GeNb3C3Sn [Pmm2], +1.5% isotropic strain within the (001) plane by rVV10 → lowest optical phonon at the zone centre (negative if imaginary) 39.60 cm⁻¹
palmierite-type V2Sr3O8, -1.5% isotropic strain within the (10-10) plane by r2SCAN meta-GGA → lowest optical phonon at the zone centre (negative if imaginary) -70.17 cm⁻¹, mean electronic relative permittivity 3.617, long-wavelength refractive index (mean over directions) 1.902
LaTeO [I4/mmm] by PET-OMAD-S+D3(BJ) (machine-learned potential) → lowest optical phonon at the zone centre (negative if imaginary) 47.09 cm⁻¹
CdZnBeTe3 [Cc] by HSE06 hybrid DFT → lowest optical phonon at the zone centre (negative if imaginary) 43.20 cm⁻¹
CdZn4Se4Te [Imm2], at 0.5 GPa by HSE06 hybrid DFT → lowest optical phonon at the zone centre (negative if imaginary) 37.50 cm⁻¹
Hf2AlCuO6 [R3], 8 GPa by DFT (PBEsol) → lowest optical phonon at the zone centre (negative if imaginary) 88.56 cm⁻¹
Pt3HfS8 [P-3m1], +1.5% isotropic strain within the (0001) plane by MACE-MPA-0+D3(BJ) (machine-learned potential) → lowest optical phonon at the zone centre (negative if imaginary) 19.31 cm⁻¹
CuRuBa2N [P4/mmm] by HSEsol → lowest optical phonon at the zone centre (negative if imaginary) 29.45 cm⁻¹
ordered Fe3Sn0.5Si0.5 [P4/mmm] by r2SCAN meta-GGA (remark: doubtful: it relaxed to a cell whose proportions differ from the given one's by over 8%) → lowest optical phonon at the zone centre (negative if imaginary) 113.4 cm⁻¹
CdRbP [P63/mmc] by DFT (PBEsol) → lowest optical phonon at the zone centre (negative if imaginary) 44.55 cm⁻¹
Rb2N3I [P4/mbm] by DFT (PBEsol) → lowest optical phonon at the zone centre (negative if imaginary) 46.13 cm⁻¹
ScN [P-6m2] by PET-OMAD-S (machine-learned potential) → lowest optical phonon at the zone centre (negative if imaginary) 108.0 cm⁻¹
rhombohedral Sb by optB88-vdW → lowest optical phonon at the zone centre (negative if imaginary) 106.3 cm⁻¹
VCo3Al2 [P4/mmm], on the lattice of VCo3Ga2 by r2SCAN meta-GGA → lowest optical phonon at the zone centre (negative if imaginary) 136.6 cm⁻¹
AlOsMn [P4/nmm], uniaxial strain ε = -1% along [100] by HSE06 hybrid DFT → lowest optical phonon at the zone centre (negative if imaginary) 126.6 cm⁻¹
GaAgMg2Se4 [I-42m] by r2SCAN meta-GGA → lowest optical phonon at the zone centre (negative if imaginary) 46.95 cm⁻¹, mean electronic relative permittivity 5.526, long-wavelength refractive index (mean over directions) 2.351, birefringence (extraordinary less ordinary index) -0.060
ordered Hf0.5Ti0.5WO4 [Imm2] by DFT (PBEsol) → lowest optical phonon at the zone centre (negative if imaginary) 83.93 cm⁻¹
K2PbGeBr6 [R3], at 6 GPa by DFT (PBEsol) → lowest optical phonon at the zone centre (negative if imaginary) 33.38 cm⁻¹
In2AgSbTe2 [I-4m2] by r2SCAN meta-GGA → lowest optical phonon at the zone centre (negative if imaginary) 29.78 cm⁻¹
ordered Ga0.8Al0.2P0.2As0.8 [R3m] by HSE06 hybrid DFT → lowest optical phonon at the zone centre (negative if imaginary) 48.85 cm⁻¹
AgLiO2 [C2/c] by HSEsol+SOC → lowest optical phonon at the zone centre (negative if imaginary) 108.2 cm⁻¹
ZnHg2Cd3S6 [P3m1] by PET-OMAD-S (machine-learned potential) → lowest optical phonon at the zone centre (negative if imaginary) 18.49 cm⁻¹
PbCd5Se6 [R3] by DFT (PBEsol) → lowest optical phonon at the zone centre (negative if imaginary) 27.08 cm⁻¹
AuCuK2O4 [Amm2] by r2SCAN meta-GGA → lowest optical phonon at the zone centre (negative if imaginary) 83.75 cm⁻¹